Calculated properties

Cs2SnBr2F4 in I4/mmm; r2SCAN+SOC; valence spin splitting: 0.00 meV; valence spin splitting coefficient α: 0.00 eV Å; conduction spin splitting: 0.00 meV; conduction spin splitting coefficient α: 0.00 eV Å
K2SeBr2F4 in I4/mmm, no. 139; DFT-r2SCAN; electron density of states mass: 5.3 m_e; effective density of conduction states at 300 K: 3.1e+20 per cm³; distance to the next conduction band: 2.24 eV; hole mass: 0.66 m_e; hole density of states mass: 6.4 m_e; effective density of valence states at 300 K: 4.1e+20 per cm³
CaRuO4 in Pbcn, no. 60; DFT-HSE06; calculated least direct gap: 2.16 eV
Sc3TiFe8 in R3m, no. 160; DFT-r2SCAN; energy of formation: -0.20 eV/atom
EuPtGa in Pnma, no. 62; DFT-r2SCAN; energy of formation: -1.00 eV/atom
Co3Ni2Ir2 in C2/m, no. 12; DFT-r2SCAN; volume: 11.9 Å³/atom
TlInVBr6 in P-31c; r2SCAN+U+rVV10; electron mass (in the ab plane): 1.8 m_e; electron mass (along c): 1.3 m_e
CaLa2Zn6 in P6/mmm; DFT-r2SCAN; bulk modulus: 54 GPa
BaIrSnGe in P4/nmm; DFT-r2SCAN; plasma frequency: 4.85 eV; rms Fermi velocity: 8.08 ×10⁵ m/s; resistivity times mean free path: 20.5 ×10⁻¹⁶ Ω m²; lowest plasma frequency: 1.42 eV; highest plasma frequency: 5.85 eV; resistivity times mean free path along best axis: 14.7 ×10⁻¹⁶ Ω m²
La2BiTe in R-3m, no. 166; r2SCAN+rVV10; permittivity at 633 nm (ε1): 8.8; permittivity at 633 nm (ε2): 6.2
Sr2MgNiIn6 in P-3m1, no. 164; DFT-r2SCAN; shear modulus: 21.1 GPa; Young's modulus: 54.9 GPa; Poisson ratio: 0.30; density: 5.97 g/cm³; hydrostatic bulk modulus: 44.7 GPa; universal anisotropy index: 0.64
KCdVCl6 in Cc, no. 9; r2SCAN+U+rVV10; distance to the next valence band of its spin: 0.00 eV
Al2SiTe6 in C2/c; r2SCAN+rVV10; volume: 36.7 Å³/atom
Sr2Au4Ge3Sb in P-4m2, no. 115; DFT-r2SCAN; mean Bader basin volume (Sr): 19.2 Å³; mean Bader basin volume (Au): 25.8 Å³; mean Bader basin volume (Ge): 19.6 Å³; mean Bader basin volume (Sb): 25.6 Å³
SnSi2Te6 in C2/c, no. 15; r2SCAN+rVV10; energy above hull: 102 meV/atom; cohesive energy: 3.16 eV/atom; density: 5.37 g/cm³; formation energy with spin-orbit coupling: -0.026 eV/atom
π-phase Mg3FeAl9Si5; DFT-r2SCAN; permittivity at 633 nm (ε1): 17; permittivity at 633 nm (ε2): 27
TlCoRhSe3 in P21/m; DFT-r2SCAN; calculated least direct gap: 0.38 eV; calculated band gap with spin-orbit coupling: 0.13 eV
CaAl2GeO6 in C2/c, no. 15; DFT-r2SCAN; hole mass (at 7° from a): 2.3 m_e; hole mass (at 7° from the normal to the ab plane): 5.4 m_e
Cs2KMnAs2 in Ibam, no. 72; r2SCAN+rVV10; site moments (Mn): 3.93 μB; site moments (As): -0.13 μB
Cu2Al6O5(BO3)4 in Cm; r2SCAN+U; largest spin moment within a sphere: 0.72 μB
SnSbTe3 in P21/m, no. 11; r2SCAN+rVV10; interband ε2 (0.5 eV): 26; interband ε2 (0.75 eV): 19; interband ε2 (1 eV): 6.8; interband ε2 (1.25 eV): 10; interband ε2 (1.5 eV): 19; interband ε2 (2 eV): 27
C4H7CdIN2OS2 in P21/c, no. 14; r2SCAN+rVV10 shifted to the HSE06 gap; refractive index at 589 nm (at 24° from a): 1.82; refractive index at 589 nm (at 16° from c): 1.94; refractive index at 589 nm (along b): 2.04
cubic Laves phase GdPt2; DFT-r2SCAN; states at the Fermi level per eV per atom of its element (Gd 5d): 0.50; states at the Fermi level per eV per atom of its element (Gd 4f): 0.043; states at the Fermi level per eV per atom of its element (Pt 5d): 0.24
SrThF6 in Fm-3m, no. 225; DFT-r2SCAN; electrons per atom (filled shells, Th 6d): 1.1; band centre from the valence band top (filled shells, Th 6d): -1.48 eV; electrons per atom (filled shells, Th 5f): 0.6; band centre from the valence band top (filled shells, Th 5f): -0.81 eV; electrons per atom (filled shells, F 2p): 5.6; band centre from the valence band top (filled shells, F 2p): -0.82 eV